First-principles data

Task: estimate the r²SCAN result for Cu2Mg3Ni2O8 (C2/m).
Answer: largest atomic moment 1.65 μB, magnetisation 0.00 T, size of the spin polarisation at Fermi level 0.0 % and lead of parallel spins over the best other order -16 meV per magnetic atom